Calculated properties

[r2SCAN+D3(BJ)] hexagonal GaS (gallium(II) sulfide) [P-6m2, no. 187], sheet, 1-layer-thick film: cleavage energy = 0.27 J/m^2
[LAK] K2Sn2O3 [I213], Bi substituting for Sn, 1 in 8 (remark: doubtful: it includes the strain energy of another functional's geometry): substitution energy E_sub = 2.19 eV
[DFT (PBEsol)] B3 zinc oxide (110), d_slab = 11.3 Å: valence band maximum below the vacuum level = 6.02 eV [measured: ZnO (P63mc): ionisation energy 8 eV (approximate)]
[DFT (PBEsol)] Ti4GaAlC2 [P-6m2], neutral Ga vacancy, 32-atom cell: electronic DOS in a window of about ±0.4 eV centered on the Fermi energy = 0.479 states/eV per atom
[DFT (PBE)] orthorhombic In5Ga2AlSb8 [Amm2, no. 38], neutral indium-on-antimony antisite defect (InSb) (next to 2 Ga and 2 In), 32-atom supercell, referenced to the pure elements: ΔEf = 1.24 eV
[DFT (PBE)] trigonal GaAlSb2 (11-20) [P3m1, no. 156], d_slab = 8.8 Å: specific surface energy = 0.43 J/m^2
[r2SCAN+D3(BJ)] PbSb2O6-type calcium metaantimonate [P-31m, no. 162], germanium atom occupying an antimony lattice site (GeSb), 1 out of 16: total magnetic moment per cell = 1 Bohr magnetons, largest local spin magnetic moment μ_spin = 0.127 Bohr magnetons
[r2SCAN+D3(BJ)] CdSbS2Br [C2/m], (010) surface, 7.8 Å film: calculated bandgap = 2.26 eV